compound, case, method, remark, result
InAlP2 (P-4m2) with Ge on 12.5% of the In sites (1.4×10²¹ cm⁻³), "ordered alloy, periodic array of neutral dopants, at the undoped r2SCAN lattice, no spin-orbit coupling", TASK on r²SCAN geometries, not checked against measurements, total magnetic moment per dopant 0.89 μ_B; Ge magnetic moment 0.19 μ_B; magnetization on the sites adjacent to Ge 0.26 μ_B
MgZnO₂ (Pmc2₁) with 12.5% W substitution for Mg (2.6×10²¹ cm⁻³), "ordered alloy, periodic array of neutral dopants, at the undoped r2SCAN lattice, no spin-orbit coupling", TASK on r²SCAN geometries, not checked against measurements; the host is distorted throughout the cell, total magnetic moment per dopant 2 μ_B; W magnetic moment 1.48 μ_B; magnetization on the sites adjacent to W 0.14 μ_B
"4H-SiC:Tl (P63mc, [Tl] = 3.0×10²¹ cm⁻³, 6.25% of Si sites)", "periodic array of neutral dopants, site beside 4 C (hexagonal), at the undoped r2SCAN lattice, site symmetry 3m, no spin-orbit coupling", LAK on r²SCAN geometries, "not checked against measurements; another form is close in energy, and other methods may prefer it; its carriers are neither clearly free nor bound", total magnetic moment per dopant 0.55 μ_B; Tl magnetic moment 0.07 μ_B; magnetization on the sites adjacent to Tl 0.28 μ_B
"Ge-doped AlSb (F-43m, 6.25% of Al sites substituted, 1.1×10²¹ cm⁻³)", "periodic array of neutral dopants, at the undoped r2SCAN+rVV10 lattice, no spin-orbit coupling", LAK on r²SCAN geometries, not checked against measurements, total magnetic moment per dopant 0.88 μ_B; Ge magnetic moment 0.12 μ_B; magnetization on the sites adjacent to Ge 0.34 μ_B
"N-substituted 4H-SiC (P63mc, dopant concentration 3.8×10²⁰ cm⁻³, 0.781% of Si positions)", "periodic array of neutral dopants, site beside 4 C (quasi-cubic), at the undoped r2SCAN lattice, site symmetry m, no spin-orbit coupling", LAK on r²SCAN geometries, "not checked against measurements; another form is close in energy, and other methods may prefer it", total magnetic moment per dopant 1 μ_B; N magnetic moment 0.23 μ_B; magnetization on the sites adjacent to N 0.28 μ_B
"InAlP₂:Ge (space group P-4m2) with Ge substituting 1.56% of P, [Ge_P] = 3.4×10²⁰ cm⁻³", "ordered alloy, periodic array of neutral dopants, at the undoped r2SCAN lattice, no spin-orbit coupling", r²SCAN, not checked against measurements, total magnetic moment per dopant 0.99 μ_B; Ge magnetic moment 0.19 μ_B; magnetization on the sites adjacent to Ge 0.11 μ_B
rhombohedral (R3m) InGaZnO₄ in which 4% of the Ga is replaced by W ([W] = 4.9×10²⁰ cm⁻³), "crystal with Ga and Zn in separate layers, periodic array of neutral dopants, at the undoped r2SCAN lattice, site symmetry 3m, no spin-orbit coupling", r²SCAN, "not checked against measurements; another form is close in energy, and other methods may prefer it", total magnetic moment per dopant 2.01 μ_B; W magnetic moment 1.50 μ_B; magnetization on the sites adjacent to W 0.17 μ_B
"Ge-doped AlAs (F-43m, 6.25% of Al sites substituted, 1.4×10²¹ cm⁻³)", "periodic array of neutral dopants, at the undoped r2SCAN lattice, no spin-orbit coupling", LAK on r²SCAN geometries, not checked against measurements, total magnetic moment per dopant 0.96 μ_B; Ge magnetic moment 0.17 μ_B; magnetization on the sites adjacent to Ge 0.25 μ_B